| Crystal | Symmetry | System | Theory | Remark | Result |
|---|---|---|---|---|---|
| SrVO2(PO4) | No. 14 | T = 300 K | r2SCAN meta-GGA | - | lattice contribution to the thermal conductivity along a within one grain of size 100 nm 1.4 W/(m·K); b-axis κ_ph within one 100 nm crystallite 1.9 W/(m·K); single-grain lattice thermal conductivity κ_l (c axis, 100 nm grain) 2.0 W/(m·K) |
| Ag5(PO4)Se | No. 129 | - | r2SCAN + SOC | The undoped crystal's own electrons and holes change the coefficient by 10 μV/K or more up to 10¹⁸ per cm³ at 600 K and up to 10¹⁹ at 900 K, and the second set's often at heavier doping and lower temperature too. Those values hang on the gap, and on giving electrons and holes the same relaxation time. r2SCAN usually makes a gap too narrow. HSE06 gives these bands a gap of 1.34 eV | relaxation-time-normalized electrical conductivity of the undoped crystal parallel to the a axis at 600 K 0.018 ×10¹⁸ per Ω m s; relaxation-time-normalized electrical conductivity of the undoped crystal parallel to the a axis at 900 K 0.23 ×10¹⁸ per Ω m s; undoped conductivity σ along lattice vector c divided by scattering time τ at 600 K 0.012 ×10¹⁸ per Ω m s; undoped conductivity σ along lattice vector c divided by scattering time τ at 900 K 0.16 ×10¹⁸ per Ω m s |
| genthelvite (Zn4Be3Si3O12S) | - | - | r2SCAN meta-GGA | signs depend on the cell's orientation | Pockels coefficient r41 0.57 pm/V |
| InNbB2O6 | No. 31 | - | r2SCAN meta-GGA | signs depend on the cell's orientation | linear electrooptic coefficient r51 (electronic only) -1.32 pm/V; linear electrooptic coefficient r33 (electronic only) -0.45 pm/V; linear electrooptic coefficient r42 (electronic only) 0.05 pm/V; linear electrooptic coefficient r23 (electronic only) 0.04 pm/V; linear electrooptic coefficient r13 (electronic only) -1.26 pm/V |
| GeF2 | P212121 | electrons | HSE06 + SOC | - | Seebeck coefficient at 600 K and a carrier concentration of 1e+18 cm⁻³ -662 μV/K; Seebeck coefficient at 600 K and a carrier concentration of 1e+19 cm⁻³ -464 μV/K; Seebeck coefficient at 600 K and a carrier concentration of 1e+20 cm⁻³ -274 μV/K; Seebeck coefficient at 600 K and a carrier concentration of 1e+21 cm⁻³ -130 μV/K |
| AgInS2 | R-3m | - | r2SCAN meta-GGA | - | dE_g/dT due to thermal expansion at 300 K 0.21 meV/K; band gap shift due to zero-point lattice expansion 12 meV; lattice-expansion term of the band-gap renormalisation at 300 K 58 meV |
| Ba2MgP2 | Cmc21 | - | r2SCAN+rVV10 and r2SCAN | - | elastic tensor component C11 85.3 GPa; elastic tensor component C12 23.1 GPa; elastic tensor component C13 26.8 GPa; elastic tensor component C22 64.7 GPa; elastic tensor component C23 32.5 GPa; elastic tensor component C33 64.4 GPa |
| olivine-type calcium thiosilicate | - | valence-band holes | r2SCAN + SOC | - | (PF/τ)_max (300 K) 7.5 ×10¹⁰ W/(m K² s); (PF/τ)_max (600 K) 13 ×10¹⁰ W/(m K² s); (PF/τ)_max (900 K) 17 ×10¹⁰ W/(m K² s) |
| α-samarium(III) sulfide | - | - | r2SCAN meta-GGA | - | mean onsite force constant of the samarium atoms 127 N/m; mean onsite force constant of the sulfur atoms 107 N/m |
| SrFe3O(PO4)3 | P21/m | - | r2SCAN+U | - | specific heat capacity at constant volume c_V (T = 298 K) 0.604 J/g·K |
| TeSeF | No. 2 | T = 300 K | r2SCAN+rVV10 | - | κ-weighted median phonon group velocity for transport along the least conductive direction 0.92 km/s; median lifetime of phonons carrying heat along the worst-conducting direction 7.1 ps |
| barium lutetium oxide (Ba3Lu4O9) | No. 155 | valence-band holes | r2SCAN + SOC | The holes are so heavy that they may hop rather than move in bands, which the calculation assumes | Seebeck coefficient at 900 K and a carrier concentration of 1e+18 cm⁻³ 858 μV/K; Seebeck coefficient at 900 K and a carrier concentration of 1e+19 cm⁻³ 660 μV/K; Seebeck coefficient at 900 K and a carrier concentration of 1e+20 cm⁻³ 462 μV/K; Seebeck coefficient at 900 K and a carrier concentration of 1e+21 cm⁻³ 265 μV/K |
| cryolite-type sodium hexafluoroferrate(III) | - | - | r2SCAN+U | - | specific heat capacity at constant volume c_V (T = 298 K) 0.907 J/g·K |
| potassium gadolinium fluoride (K2GdF5) | No. 62 | - | r2SCAN meta-GGA | - | rms displacement of K along the a axis at 298 K 0.121 Å; b-axis RMS displacement of K at 298 K 0.126 Å; u_rms,∥c(K, 298 K) 0.131 Å; rms displacement of Gd along the a axis at 298 K 0.101 Å; b-axis RMS displacement of Gd at 298 K 0.078 Å; u_rms,∥c(Gd, 298 K) 0.095 Å |
| PdCrSbO6 | No. 102 | T = 300 K | r2SCAN+U | - | phonon thermal conductivity (κ_ph) 29 W/(m·K); isotopically pure lattice thermal conductivity 30 W/(m·K); lattice thermal conductivity at a grain size of 100 nm 16 W/(m·K); thermal diffusivity of the lattice 11 mm²/s; constant-volume volumetric heat capacity ρc_v 2.75 MJ/(m³ K); heat-capacity-weighted relative anharmonic linewidth (% of phonon frequency) 0.61 |
| Al3AsTe3 | No. 8 | conduction electrons | HSE06 + SOC | - | Seebeck coefficient at 900 K and a carrier concentration of 1e+18 cm⁻³ -624 μV/K; Seebeck coefficient at 900 K and a carrier concentration of 1e+19 cm⁻³ -438 μV/K; Seebeck coefficient at 900 K and a carrier concentration of 1e+20 cm⁻³ -249 μV/K; Seebeck coefficient at 900 K and a carrier concentration of 1e+21 cm⁻³ -105 μV/K |
| AlNbO4 (aluminium niobate) | No. 30 | - | r2SCAN meta-GGA | - | elastic tensor component C44 69.7 GPa; elastic tensor component C55 58.4 GPa; elastic tensor component C66 111 GPa |
| ordered BeGeAs1.5P0.5 | No. 5 | - | r2SCAN meta-GGA | without LO-TO splitting | highest optical phonon frequency at Γ 570 cm⁻¹ |
| Ba2Nb2O7 | C2/m | holes | HSE06 + SOC | - | Seebeck coefficient at 900 K and a carrier concentration of 1e+18 cm⁻³ 815 μV/K; Seebeck coefficient at 900 K and a carrier concentration of 1e+19 cm⁻³ 617 μV/K; Seebeck coefficient at 900 K and a carrier concentration of 1e+20 cm⁻³ 419 μV/K; Seebeck coefficient at 900 K and a carrier concentration of 1e+21 cm⁻³ 224 μV/K |
| CdP2 | Pna21 | - | r2SCAN meta-GGA | signs depend on the cell's orientation | ionic Pockels tensor component r42^ion 0.22 pm/V; ionic Pockels tensor component r33^ion -0.20 pm/V; ionic Pockels tensor component r23^ion -0.50 pm/V; ionic Pockels tensor component r51^ion -0.03 pm/V; ionic Pockels tensor component r13^ion 0.16 pm/V |
| NaCu3Te2 | R-3m | - | HSE06 + SOC | - | intrinsic Seebeck coefficient at 600 K with DOS scattering -657 μV/K; intrinsic Seebeck coefficient at 900 K with DOS scattering -445 μV/K |
| layered LiRhO2 | - | valence-band holes | r2SCAN + SOC | - | Seebeck coefficient at 900 K and a carrier concentration of 1e+18 cm⁻³ 896 μV/K; Seebeck coefficient at 900 K and a carrier concentration of 1e+19 cm⁻³ 700 μV/K; Seebeck coefficient at 900 K and a carrier concentration of 1e+20 cm⁻³ 502 μV/K; Seebeck coefficient at 900 K and a carrier concentration of 1e+21 cm⁻³ 304 μV/K |
| sodalite-type Li4Al3Ge3O12Br | - | - | r2SCAN meta-GGA | - | main Raman peak position 535 cm⁻¹; percentage contribution of the strongest mode to the total integrated Raman intensity 54; Raman scattering efficiency S of the strongest mode 69 ×10⁻⁹ per cm per sr; spectrally integrated Raman efficiency (all bands) 130 ×10⁻⁹ per cm per sr; average electronic dielectric constant 2.56 |
| indium sulfide (In7S10) | No. 155 | T = 300 K | r2SCAN+rVV10 | - | frequency below which phonons contribute 50% of κ_L 21 cm⁻¹; frequency below which phonons contribute 90% of κ_L 43 cm⁻¹ |